gaseous Ni(CH2CHCH2)Cp by PBE0-D3(BJ) => shortest Ni-C distance (centre to ligand) 1.918 Å, longest Ni-C distance (centre to ligand) 2.162 Å, intrinsic atomic orbital charge on the central Ni 0.88 e, Bader charge on the central Ni 0.58 e
the reaction AlHI2* → AlI2* + H* on Al/Rh-terminated RhAl(110) by rev-vdW-DF2 (remark: this method puts whole depositions too far uphill; a bond is so stretched that an adsorbate may be little more than its pieces; a pose with a barely broken bond is lower) => reaction energy (each species adsorbed separately) -0.02 eV
As₂CuY (No. 129), crystal structure from r2SCAN by LAK + Boltzmann transport with a constant mean free path (remark: not checked against measurements) => transverse orbital magnetoresistance Δρ/ρ (averaged over three axes, with field times mean free path at 100 T nm) 1.1 %, transverse orbital magnetoresistance Δρ/ρ (averaged over three axes, with field times mean free path at 1000 T nm) 46 %, longitudinal orbital magnetoresistance Δρ/ρ (averaged over three axes, with field times mean free path at 100 T nm) 0.33 %, longitudinal orbital magnetoresistance Δρ/ρ (averaged over three axes, with field times mean free path at 1000 T nm) 4.3 %
YAu2Si2 (I4/mmm) by TASK (remark: not checked against measurements) => product ρλ of resistivity and mean free path (constant mean free path, along a) 18.7 ×10⁻¹⁶ Ω m², product ρλ of resistivity and mean free path (constant mean free path, along c) 16.4 ×10⁻¹⁶ Ω m², product ρλ of resistivity and mean free path (constant mean free path, averaged over directions) 17.9 ×10⁻¹⁶ Ω m²
amorphous MgAl2O4, reaction Al-O + H2O → Al-OH + H-O of one molecule with one Al-O bond, at one 1.78 Å bond picked as typical, with the attacked Al bonded to 4 O, and the leaving O to 3 Al at angles of 112° and 117° to the bond by r2SCAN on r2SCAN+rVV10 geometries (remark: barely checked against measurements; a learned potential made the glass; other bonds change too; probably about 0.2 eV too low, to judge by coupled cluster on molecules; the search is unsure in glasses with a metal; the attacked bond doesn't fully break; a higher saddle may lie on the way) => transition-state energy (relative to the free gas and the empty glass) 1.61 eV
gas-phase N₂⁺ formation via e⁻ + Rh(CO)(N₂) → Rh(CO) + N₂⁺ + 2e⁻ by CCSD(T)//ωB97X-D3(BJ) (remark: not checked against measurements; some of this molecule's thresholds have a large triples correction) => thermochemical threshold energy at 0 K 16.38 eV
the reaction CH2N(CH2)CHC* → CH2N(CH)CHC* + H* on Ni-terminated δ-Ni2Si(100) (axes b < a < c) by r2SCAN+rVV10//rev-vdW-DF2 (remark: the same calculation in rev-vdW-DF2 missed its lab check) => activation barrier from the adsorbed reactant 0.83 eV
Ru_4 on O-terminated TiN(111), O filling every site of the next N layer, most stable 3D or vertical isomer by r2SCAN+rVV10 (remark: its magnetic state differs between methods; an idealized termination) => shortest Ru-Ru distance within the cluster 2.45 Å, shortest distance to a surface O atom 2.09 Å, net Bader charge on the cluster 1.25 e, net Hirshfeld spin moment on the cluster 10.0 μB, adhesion energy against the free cluster frozen in this shape (positive if bound) 4.13 eV
α-GeTe (No. 160), chlorine replacing tellurium (Cl_Te) by HSE06 + a hydrogenic model with r2SCAN's band mass (remark: spin-orbit coupling matters here, and is left out; this method missed its lab check) => transition level above valence band (+1/0) 0.73 eV, transition level below conduction band (+1/0) 0.00 eV
polar Pca2₁ phase of ZrO₂ with 12.5 cat.% Y and F on 6.25% of anion sites, zero stress, single Zr₂₈Y₄O₆₀F₄ SQS, lowest-energy unconstrained switching path found, 32 f.u. reversed by HSE06 on r2SCAN+rVV10 geometries (remark: not checked against measurements) => switching barrier 41.5 meV per formula unit
elementary step C₂H₂* → 2CH* on HfN(100) (Hf/N-terminated) by harmonic transition-state theory on RPBE//rev-vdW-DF2 (remark: the program warned about an electronic state) => log10 of the forward rate constant in s⁻¹ (200 °C) -18.4, log10 of the forward rate constant in s⁻¹ (300 °C) -13.0, log10 of the forward rate constant in s⁻¹ (400 °C) -9.2, log10 of the backward rate constant in s⁻¹ (300 °C, per site at unit coverages) 4.5, log10 of the reaction probability per collision from the gas (300 °C) -16.9
the reaction CH3C(O)NCH* → CH3C(O)NC* + H* on Co(0001) by harmonic transition-state theory on optB88-vdW//rev-vdW-DF2 (remark: the same calculation in rev-vdW-DF2 missed its lab check on barriers) => log10 of the forward rate constant in s⁻¹ (200 °C) 10.0, log10 of the forward rate constant in s⁻¹ (300 °C) 10.6, log10 of the forward rate constant in s⁻¹ (400 °C) 11.1, log10 of the backward rate constant in s⁻¹ (300 °C, per site at unit coverages) 6.7
CaF2-type CoSi₂, complex of aluminum replacing cobalt and the cobalt vacancy (Al_Co–V_Co), at the energy minimum of the migration path by GGA-PBEsol (remark: a rival form or path lies close; not checked against measurements) => lowest principal value of the elastic dipole (positive if it expands the crystal) 3.7 eV, middle principal value of the elastic dipole (positive if it expands the crystal) 7.7 eV, highest principal value of the elastic dipole (positive if it expands the crystal) 8.1 eV
Si (No. 227), interstitial Fe at the intrinsic stacking fault on (111), q = 0 by r²SCAN => magnetic moment of Fe (on the lowest site in the fault) 1.68 μB, magnetic moment of Fe (far from the fault) 1.93 μB
adsorbed BBr₃ on Mo(110) by detailed balance with unit sticking on r2SCAN+rVV10//rev-vdW-DF2 (remark: the same calculation in rev-vdW-DF2 missed its lab check on binding energies; some starts fell apart, so it may be short-lived) => log10 of the desorption rate constant in s⁻¹ (200 °C) 7.0, log10 of the desorption rate constant in s⁻¹ (300 °C) 8.6, log10 of the desorption rate constant in s⁻¹ (400 °C) 9.7
gaseous RhMeCl⁻, triplet, anion of: chloro(methyl)rhodium by ωB97X-D3(BJ) => Rh-C distance 2.105 Å, Rh-Cl distance 2.376 Å, C-Rh-Cl angle 170 degrees